Within rev-vdW-DF2, the reaction CCHCHC(C)CHC* → CCHCHCC* + CHC* on Rh(211) (remark: not checked against measurements) is found to have a surface reaction energy ΔE, each adsorbate in its own cell of -0.45 eV.
Within ωB97M(2)//PBE0-D3(BJ), the gas-phase reaction Ru(CO)4 → Ru(CO)3 + CO (remark: not checked against measurements) is found to have a reaction enthalpy at 298 K of 171.1 kJ mol⁻¹.
cyclo[C(CH2CH3)(Si)CHCHCHCH] on Ru/Si-terminated CsCl-type RuSi(110) was studied in RPBE//rev-vdW-DF2 (remark: the same calculation in rev-vdW-DF2 missed its lab check), where its formation energy referenced to gas-phase CH4, SiH4 and H2 equals 8.54 eV.
the reaction Hf(HI)N* → HfN* + HI* on Hf/N-terminated HfN(100) was studied in optB88-vdW//rev-vdW-DF2 (remark: the same calculation in rev-vdW-DF2 missed its lab check; the program warned about an electronic state; freeing the products takes more than this barrier; the saddle is mainly another motion than the bond's breaking; a reactant or product has no intact minimum), where its E_a from the adsorbed reactant equals 0.25 eV.
polar orthorhombic (Pca21) Hf0.5Zr0.5O2 with Dy on 12.5% of the cation sites and compensating vacancies on 3.12% of the O sites (stress-free, one quasi-random Hf14Zr14Dy4O62 cell, single domain, axis 1 the long one and 3 along the polarization as counted from fluorite) was studied in LDA (remark: not checked against measurements), where its elastic stiffness C44 equals 69 GPa, its elastic stiffness C55 equals 68 GPa and its elastic stiffness C66 equals 97 GPa.
Within ωB97X-D3(BJ), the gas-phase ligand exchange MoO2F2 + Si2H6 → MoH(O)2F + SiH3SiH2F is found to have a length of the newly formed Mo–H bond in the first product of 1.70 Å, a MBO(Mo–H) for the new bond in the first product of 0.93, a Hirshfeld charge of Mo in the first product of 0.97 e, a new Si–F bond length in the second product of 1.61 Å, a Mayer bond order of the new Si-F bond in the second product of 1.06 and a Hirshfeld net atomic charge on the silicon atom at the site of reaction in the second product of 0.33 e.
An ordered monolayer of the carboxylic acid C11H5F17O2 (R-COOH → RCOO* + ½ H2, R = 1H,1H,2H,2H-perfluorodecyl) on (110) face of bare tungsten (2.83 molecules per nm², 1 per cell) was studied in rev-vdW-DF2, where its number of gauche dihedrals in the tail chains equals 0 per cell, its average number of bonds between adsorbate and surface, N_b equals 2 per molecule and its average O(molecule)–W(surface) bond distance equals 2.10 Å.
Within r2SCAN+rVV10, a top Hf atom (originally bonded to already come out onto the surface, 6.3 Å from its site, and has 6 F) carrying 2 Br (the surface has 2 F fewer) on fluorinated m-HfO2(-111) with 18.3 F/nm² (in a rebuilt form of the surface, 1.31 nm² cell) (remark: the surface has many rebuilt forms, and lower ones may exist; the surface is metastable, as it has a lower form) is found to have a Bader net atomic charge (NAC) of Hf of 2.62 e, a sum of the Bader charges of the ligands of -1.16 e, an outward relaxation of the Hf atom of 0.00 Å, a shortest hafnium–surface bond length of 2.18 Å and a number of surface bonds retained by the Hf atom of 3.
Within harmonic transition-state theory on RPBE//rev-vdW-DF2, the elementary step cyclo[CH(SiI3)CHCHCHCH]* → c-C5H5* + SiI3* on the nickel-terminated δ-Ni2Si(100) surface (cell with b < a < c) is found to have a base-10 logarithm of the forward reaction rate constant in s⁻¹ at 200 °C of 8.2, a base-10 logarithm of the forward reaction rate constant in s⁻¹ at 300 °C of 9.2, a base-10 logarithm of the forward reaction rate constant in s⁻¹ at 400 °C of 9.9, a log10(k_rev/s⁻¹) at 300 °C, per site at unit coverages of -4.9 and a log₁₀ of the surface reaction probability per collision from the gas phase at 300 °C of -5.5.
Within r2SCAN on r2SCAN+rVV10 geometries, an F atom (bonded to W; accepting an H bond from O; one of 4 alike) of intact adsorbed WF6 on amorphous InGaZnO4 with 6.9 OH per nm² (coverage 0.86 per nm²) (remark: one small patch, and a learned potential made the glass; the surface is metastable, as it has a lower form; a bond of the surface opens) is found to have a ground-state QTAIM charge of F of -0.65 e, a Bader charge on core-ionised F, counting the hole's positive charge of 0.03 e, an adsorbate's uptake of Bader electrons in response to core ionisation (overstates the charge transfer) of 0.21 and a spread of initial-state F 1s binding-energy shifts over like sites (maximum minus minimum) of 0.23 eV.
An O atom (neighbours Zn at 1.97 Å (which has 5 O), Zn at 1.98 Å (3 O), In at 2.06 Å (5 O), Zn at 2.43 Å (4 O); 2.81 Å from the defect) at interstitial H (charge -1; as H on metal; nearest metals Zn at 1.6 Å, Zn at 1.7 Å, In at 2.7 Å, In at 3.4 Å and Ga at 3.6 Å) in non-crystalline In–Ga–Zn oxide with [In]:[Ga]:[Zn] = 5:1:6 was studied in LAK on r2SCAN geometries (remark: such values missed their lab check; a learned potential made the glass; usually not the lowest form at this charge; includes a lasting rearrangement of the glass), where its ¹⁷O quadrupole coupling C_Q (eQV_zz/h) equals 3.97 MHz and its EFG asymmetry parameter η equals 0.70.
Within rev-vdW-DF2//r2SCAN+rVV10, the reaction Ru(cymene)(chd) → Ru(cymene)* + chd (Ru(cymene)(chd) = (1,3-cyclohexadiene)(p-cymene)ruthenium) on amorphous WO3 with an OH density of 4.1 nm⁻², as a model of native W oxide (1.46 nm² cell) (remark: not checked against measurements; one patch of a glass that a learned potential made) is found to have an E(separated products) − E(separated reactants) of 0.39 eV.
An O atom (bonded to 1 In and 3 Zn; 2.80 Å from the defect) at an O vacancy holding one H (charge +1; as H on metal; the missing O was bonded to 2 Ga and 1 Zn; nearest metals Ga at 1.7 Å, Zn at 1.9 Å, Ga at 2.1 Å, Ga at 2.9 Å and In at 3.5 Å) in non-crystalline In–Ga–Zn oxide with [In]:[Ga]:[Zn] = 1:3:2 was studied in HSE06 on r2SCAN geometries (remark: such values missed their lab check; a learned potential made the glass), where its ¹⁷O quadrupole coupling C_Q (eQV_zz/h) equals 1.83 MHz.
F_i in a-In-Zn-O (In:Zn = 2:1) (mean over sites, Fermi level at the conduction band minimum, against ½F2) was studied in DD-PBE0 (remark: a learned potential made the glass; not checked against measurements), where its formation energy at charge -1 equals -3.10 eV.
one added water molecule (whole or as two hydroxyls) in amorphous Ga-Zn oxide (Ga:Zn = 2:1) (at a site beside a void where it rests at charge 0 as a whole molecule, with O bonded to Zn at 2.14 Å) was studied in HSE06 (remark: a learned potential made the glass; not checked against measurements, and a related check on crystals missed; one site in one model; includes a lasting rearrangement of the glass), where its energy difference ΔE (two hydroxyls minus intact molecule) equals -0.01 eV.
Within DD-r2SCAN, the point defect Sc_Si in silicon (Si) (in its lowest form at each charge) is found to have an isotropic elastic dipole in charge state -1 with the Fermi level at the VBM (positive for lattice expansion) of 9.3 eV.
Within RPBE//rev-vdW-DF2, the decomposition of chemisorbed or physisorbed CH3N to surface-bound CH3 and N on Al/Co-terminated CoAl(110) (remark: not checked against measurements) is found to have a surface reaction energy ΔE, each adsorbate in its own cell of 0.21 eV.
Within r²SCAN, Hg3NbF6 [P-31m] (r2SCAN structure) (remark: without dispersion, so weakly bound layers or chains may lie too far apart) is found to have an a-axis ρ₀λ figure of merit in the constant-mean-free-path approximation of 16.5 ×10⁻¹⁶ Ω m², a resistivity–mean free path product for transport along c, constant-λ approximation of 131000 ×10⁻¹⁶ Ω m² and a resistivity times electron mean free path (same λ for all states, from the directional mean of the conductivity) of 24.7 ×10⁻¹⁶ Ω m².
the aqueous conversion of [Hf(OH)3(H2O)4]⁺ (pentagonal bipyramidal, singlet) to [Hf(OH)3(H2O)3]⁺ (octahedral, singlet) (balanced by liquid water) was studied in PBE0-D3(BJ)/SMD//B3LYP-D4 with no outer waters (remark: not checked against measurements), where its ΔG°(25 °C) equals -24.8 kJ mol⁻¹.
The reaction O-H* + Ru(acac)2(CO)2 → O-Ru(acac)(CO)2* + Hacac (Ru(acac)2(CO)2 = bis(acetylacetonato)dicarbonylruthenium) on a-Ta2O5 with an OH site density of 4.7 sites/nm² (1.27 nm² cell) was studied in r2SCAN+rVV10 (remark: not checked against measurements; one patch of a glass that a learned potential made; the slab has a lower form), where its reaction energy to the adsorbed products, relative to the separated reactants equals -0.65 eV, its E(separated products) − E(separated reactants) equals -0.45 eV and its energy required to desorb the gaseous product equals 0.20 eV.
Within r²SCAN, a freestanding 1.76-nm-thick (001)-oriented thin film of tantalum arsenide (TaAs) [I4_1md] (12 atomic layers, unlike faces with the top one Ta-terminated) (remark: magnetic here, unlike the bulk, perhaps spuriously) is found to have a relaxed interlayer distance between layers 1 and 2 from the top of 0.747 Å, a relaxed interlayer distance between layers 2 and 3 from the top of 1.996 Å and a relaxed interlayer distance between layers 3 and 4 from the top of 0.978 Å.
An N atom (in C3H8HfN; bonded to 2 C and Hf) of the adsorbed product of the step O-H* + (O)2Hf(NEtMe)2* → (O)3Hf(NEtMe)* + HNEtMe (earlier: Hf(NEtMe)4 binds at O-H and loses NEtMe as HNEtMe, then the grafted group loses NEtMe as HNEtMe to another O-H) on monoclinic HfO2(-111) hydroxylated to 2.3 bridged and 2.3 terminal OH groups/nm² (coverage 0.76 per nm²) was studied in r2SCAN ΔSCF on r2SCAN+rVV10 geometries (remark: not checked against measurements; the product may have lower forms), where its change in N 1s binding energy from its value for N bonded to 2 C and one Hf in tetrakis(ethylmethylamido)hafnium(IV) vapour equals 0.08 eV, its initial-state N 1s binding energy shift with respect to N bound to 2 C and Hf in gaseous TEMAH equals 0.77 eV and its screening part of the N 1s CLS (ref. N bonded to 2 C and Hf in TEMAH gas) equals -0.69 eV.
the gas-phase dissociation Mo(CO)(CNMe) → Mo(CO) + CNMe (CNMe: methyl isocyanide) was studied in B2GP-PLYP-D3(BJ)//ωB97X-D3(BJ) (remark: not checked against measurements; a ground state's spin is unsure), where its bond dissociation energy at 0 K equals 2.13 eV.
the gas-phase reaction AlMeCl2(OH2) → AlMeCl2 + H2O was studied in a collision-limit estimate on PBE0-D3(BJ) (remark: not checked against measurements), where its maximum possible log10 k∞ at 200 °C, k∞ in s⁻¹ equals 6.4, its maximum possible log10 k∞ at 300 °C, k∞ in s⁻¹ equals 8.2 and its maximum possible log10 k∞ at 400 °C, k∞ in s⁻¹ equals 9.5.
Within B2GP-PLYP-D3(BJ)//ωB97X-D3(BJ), the reaction Ir(C2H4)(g) + e⁻ → Ir⁻(g) + C2H4(g) (remark: not checked against measurements) is found to have a 0 K thermochemical threshold energy of 0.66 eV.
Within LAK ΔSCF on r2SCAN geometries, a Ga atom (with a share of the trapped electrons; neighbours O at 1.87, 1.94 and 2.11 Å; nearest metal Zn at 2.39 Å; 1.45 Å from the defect) at an O vacancy (charge 0; the missing O was bonded to 1 Ga and 2 Zn; nearest metals Ga at 1.4 Å, Zn at 1.6 Å, Zn at 2.2 Å, Ga at 3.1 Å and Ga at 3.5 Å) in a-GaZnO (Ga:Zn = 1:1) (remark: not checked against measurements; a learned potential made the glass) is found to have a ΔE_B(Ga 2p) with respect to the pristine-film Ga average of -0.31 eV.
The etch step (*O)3SiH + HF(g) + HF(g) → (*O)2SiHF + *OH + HF(g) (HF breaking the Si-O back bond, with a second HF as the proton's relay) on α-cristobalite SiO2(101) with 4.9 Si-H per nm² (1.63 nm² cell) was studied in HSE06-D3(BJ)//r2SCAN+rVV10 (remark: r2SCAN+rVV10 missed its lab check on barriers), where its forward barrier from the adsorbed state equals 0.96 eV, its E(TS) − E(separated reactants) equals 0.29 eV, its E_a,rev (from adsorbed products) equals 0.49 eV and its overall energy barrier (largest increase from any state to a subsequent one, including desorption) equals 0.96 eV.
Within HSE06 on r2SCAN geometries, an H on metal at an O vacancy holding one H (charge -1; with two electrons trapped on metals) in non-crystalline In–Ga–Zn oxide with [In]:[Ga]:[Zn] = 10:1:1 (remark: such values missed their lab check, which had only other elements; a learned potential made the glass; most sites may ionize in a larger cell; some sites include a lasting rearrangement of the glass; most sites are probably less stable than at charge +1) is found to have a magnitude of the ²H NQCC C_Q, 9-site average of 0.053 MHz, a smallest ²H NMR quadrupolar coupling magnitude C_Q in a set of 9 sites of 0.038 MHz, a largest absolute ²H quadrupole coupling constant C_Q among 9 sites of 0.069 MHz and a 1σ spread in the magnitude of C_Q(²H) across 9 sites of 0.012 MHz.
Within rev-vdW-DF2//r2SCAN+rVV10, the reaction SiMe3(NMe2) → SiMe3* + NMe2* (dissociative adsorption) on adsorbate-free Nb(110) (1.23 nm² cell) (remark: not checked against measurements) is found to have an E(product) − E(separated reactants) of -1.76 eV.
The reaction SiHCl* → Si* + HCl(g) (elimination from an adsorbed fragment; the group's Cl leaves with one of its own H atoms) bridging neighbouring atoms of two dimers in one row (Ge and Ge) on otherwise H-terminated Si(001)-(2×1) with a top layer of Ge (2.36 nm² cell) was studied in HSE06-D3(BJ)//r2SCAN+rVV10 (remark: not checked against measurements), where its energy of reaction to the separated products equals 2.04 eV, its reaction energy ΔE before by-product desorption, products adsorbed equals 1.81 eV and its energy of desorption of the gaseous product equals 0.23 eV.
gaseous Ru(cymene)(chd) (chd: 1,3-cyclohexadiene, cymene: p-cymene) was studied in PBE0-D3(BJ), where its shortest bond length from the central Ru to a ligand C atom equals 2.117 Å, its d_max(Ru-C), central Ru to ligand C equals 2.225 Å, its q_IAO(Ru) of the central atom equals 0.58 e and its atoms-in-molecules (AIM) charge of the central Ru equals 0.61 e.
Within r2SCAN with HSE06 band edges, the point defect Cu_i in rutile tin dioxide [P4_2/mnm] (remark: a lower state may be missing) is found to have a lowest stable charge state of 0.00 e.